Calculated properties

DFT-PBEsol run on 7e15 cm-3 doped 2H-SiC of thickness 10 µm finished: excess energy over the binary phases = 0.6 meV/atom